Crystal	Symmetry	System	Functional	Remark	Electron effective mass m* [m_e]
AlInS₃	Cm	uniaxial [010] strain of -3%	revPBE+D3(BJ)	-	0.35
AlB₂N₂P	P3m1	-	GGA-PBE	-	0.53
Sn₃SSe₅	P3m1	-	DFT-LDA	-	0.28
NbNaO₃	Amm2	uniaxial [010] strain of -1%	WC	-	0.47
Hf₂PbBaO₆	P4/mmm	-	GGA-PBEsol	doubtful	0.82
TiHfSr₂O₆	Amm2	+3% (001) biaxial strain, out-of-plane dimension fixed	GLLB-SC	-	2.65
NbScO₄	Cmmm	-	r2SCAN meta-GGA	-	0.87
cubic ZrSrO₃	-	-	GGA-PBE	-	0.51
Ta₂PbBa₃O₉	P-3m1	-	DFT-LDA	-	1.26
Mo2SSe3	P-3m1	-0.75% biaxial strain in the (0001) plane	r2SCAN+D3(BJ)	-	0.61
Na₂H₃CO₄F	P2₁/m	(010) in-plane biaxial strain of +2%	GGA-PBEsol	-	0.59
ZnSiO3	Imm2	-3% uniaxial strain along [010]	GGA-PBE	-	0.32
PbRbBr₃	Pm-3m	with the lattice vectors of RbCdBr₃	WC	doubtful: the gap is so narrow that the bands may be inverted	0.06
Mo₂W₂S₃Se₅	Pm	(001) in-plane biaxial strain of -2.4%	GFN1-xTB (tight binding)	-	0.65
AlInYN₃	C2/m	-	GGA-PBEsol	-	0.17
GaAlIn₆Se₈	Amm2	-	r2SCAN meta-GGA	-	0.44